First-principles data

* c-Si, interstitial Pt atom, charge +1, spin 1/2, about C2h symmetry, nucleus: Pt with 6 Si at 2.38 to 2.43 Å, part of the defect, 2.38 Å from the atom with the most spin: HSE06 (remark: transition-metal guests' couplings missed their lab check; probably depends on the cell's size; much of the isotropic part may be the PAW potential's error; the orbital term is left out, and may be large) principal ¹⁹⁵Pt hyperfine value (smallest in size) -313 MHz, principal ¹⁹⁵Pt hyperfine value (middle in size) -317 MHz, principal ¹⁹⁵Pt hyperfine value (largest in size) -411 MHz, core-polarization part of the isotropic ¹⁹⁵Pt hyperfine coupling -184 MHz
* α-quartz SiO2 [P3221], Pt substitutional on Si, charge 0, spin 1, about C2 symmetry, nucleus: Pt with 4 O at 1.87 to 1.89 Å, part of the defect and with the most spin: HSE06 (remark: transition-metal guests' couplings missed their lab check; much of the isotropic part may be the PAW potential's error; the orbital term is left out, and may be large) principal ¹⁹⁵Pt hyperfine value (smallest in size) -506 MHz, principal ¹⁹⁵Pt hyperfine value (middle in size) -694 MHz, principal ¹⁹⁵Pt hyperfine value (largest in size) -741 MHz, core-polarization part of the isotropic ¹⁹⁵Pt hyperfine coupling -1013 MHz
* wurtzite ZnO [P63mc], Pt on Zn's site, charge +2, spin 1, about C3v symmetry, nucleus: Pt with 5 O at 2.00 to 2.03 Å, part of the defect and with the most spin: HSE06 (remark: transition-metal guests' couplings missed their lab check; the ground state is unsure; much of the isotropic part may be the PAW potential's error; the orbital term is left out, and may be large) principal ¹⁹⁵Pt hyperfine value (smallest in size) -949 MHz, principal ¹⁹⁵Pt hyperfine value (middle in size) -949 MHz, principal ¹⁹⁵Pt hyperfine value (largest in size) -1779 MHz, core-polarization part of the isotropic ¹⁹⁵Pt hyperfine coupling -1012 MHz